Calculated properties

Ba3Hf2ZrO9 in P-3m1, neutral Ba vacancy (site 2 of 2), 45-atom cell
functional: sX-LDA
calculated gap between the highest occupied and lowest unoccupied levels: 0.000 eV
total spin magnetic moment of the cell: 2 Bohr magnetons